Compound, Space group, Case, Method, Result, lab value
Zn3BeTe4, "P3m1, no. 156", H_{i}, "the study of a defect (r²SCAN+rVV10, against HSE06's band edges)", "formation energy of the defect with the Fermi level at mid-gap, under growth conditions that favour it 0.90 eV", -
Tc2NiRu, "Cmcm, no. 63", "Vac_{Ni}^0, nickel chemical potential at its upper limit", r²SCAN, formation energy E_f 2.71 eV, -
SiC, "R3m, no. 160", start: r²SCAN, GW (G0W0@r²SCAN), computed electronic band gap 3.24 eV, "SiC (4H, P63mc): band gap 3.23 eV (approximate)"
Sc6Hf2N7, "P-1, no. 2", -, r²SCAN, ρ_calc 6.55 g/cm3; E_hull (compound itself excluded from the hull) 19 meV per atom; cohesion energy 6.73 eV/atom; DOS at the Fermi level 0.21 per eV per atom, -